Calculated properties

Calculations on the initial uptake of MoCl5 after the inhibitor 1,2,4-triazole (100 Pa; a full layer wherever it stays) on bare Mo(110) versus amorphous Si3N4 with 4.3 NH2 and 4.3 NH per nm² (precursor at 10 Pa) with transition-state theory on rev-vdW-DF2//r2SCAN+rVV10 (no better than guessing on published processes) (remark: this method missed its lab check on sticking probabilities; first steps on ideal surfaces, not a film's selectivity; one patch of a glass that a learned potential made; the limits are for a further step that takes 1 s or no time; the slab has a lower form; this approach missed its lab check on selectivity; uptake on Mo(110) may be too high; uptake on Si3N4 may be too high) yield a lower limit of log_10[R_uptake(Mo(110))/R_uptake(Si3N4)] at 550 °C of 12.6 and an upper bound on log10 of the uptake-rate ratio, Mo(110) to Si3N4, at 550 °C of 16.0.